- cubic scandium(III) oxide, Ir dopant on a Sc site, Wyckoff 8a site, 6-fold coordinated by O, mean neighbour distance 2.12 Å: DFT-HSE06 nearest-neighbour Ir–O distance, charge state +3 1.92 Å, off-center displacement of Ir (charge state +3) 0.00 Å, nearest-neighbour Ir–O distance, charge state +2 1.97 Å, off-center displacement of Ir (charge state +2) 0.00 Å, nearest-neighbour Ir–O distance, charge state +1 2.00 Å, off-center displacement of Ir (charge state +1) 0.00 Å
- ZnInGaO4 [R3m], Ir on In's site: DFT-HSE06 nearest-neighbour Ir–O distance, charge state +3 1.93 Å, off-center displacement of Ir (charge state +3) 0.06 Å